Within HSE06//r2SCAN+rVV10, the removal of one surface atom as AlF3(g) on originally bare (0001) face of alpha-Al$_2$O$_3$ after uptake of 5.1 HF molecules per square nanometer (surface area of 1.37 nm² per cell) (remark: not checked against measurements; a rebuilt layer, which a real surface needn't reach; an upper bound) is found to have an E$_{rem}$, lowest value among the sites found, any ligands sourced from the surface of 4.97 eV.
gaseous POF2⁻ (singlet, anion of: difluorooxophosphorus) was studied in ωB97X-D3(BJ), where its P Hirshfeld charge equals 0.05 e, its O Hirshfeld charge equals -0.53 e and its Hirshfeld charge per F atom equals -0.26 e.
An O atom (neighbours In at 2.01 Å (which has 4 O), In at 2.08 Å (6 O), In at 2.11 Å (5 O)) in amorphous In-Ga oxide (In:Ga = 3:1) (defect-free, quenched sample 2, 1 eV broadening, energy scale calibrated to ZnO's measured peak) was studied in r2SCAN with a full core hole (remark: such values missed their lab check; a learned potential made the glass), where its O K-edge NEXAFS peak position (5th of 5) equals 545.8 eV.
The reaction Y-O + HF → Y-F + H-O of one molecule with one Y-O bond in a-Y$_2$Si$_2$O$_7$ (one 2.41 Å bond, chosen for its low-lying saddle point, between the attacked Y (bonded to 8 O) and the leaving O (bonded to 1 Si and 3 Y, at 96°, 101° and 151° to the bond)) was studied in PBE0-D3(BJ) on r2SCAN+rVV10 geometries (remark: a learned potential made the glass), where its computed Γ-point band gap of the cell before the molecule is introduced equals 6.71 eV.